Simulation summary

Compound	System	Method	Remark	Isotropic ²⁷Al hyperfine coupling a [MHz]	Axial ²⁷Al hyperfine coupling b (A∥ = a + 2b) [MHz]
corundum (Al<sub>2</sub>O<sub>3</sub>)	vacancy–Mg complex (V<sub>O</sub>–Mg<sub>Al</sub>), charge 0, spin 1/2, about C1 symmetry, nucleus: Al with 5 O at 1.84 to 1.96 Å, with the most spin	r2SCAN on HSE06 geometries	the isotropic part lacks core polarization	203	16.3
w-AlN	H–C complex (H<sub>i</sub>–C<sub>N</sub>), charge -1, spin 1/2, about Cs symmetry, nucleus: Al with 4 N at 1.85 to 1.90 Å, 4.06 Å from the atom with the most spin, mean of 2 alike	r2SCAN on HSE06 geometries	this charge is never the stable one; the isotropic part lacks core polarization	16.3	1.14